Calculated properties

Within r2SCAN, ordered Sn0.375Ge0.625Se (P1, triclinic) (remark: doubtful: it includes the strain energy of another functional's geometry) is found to have an energy relative to the Cm order with 75% unlike pairs of -1.891 meV/atom.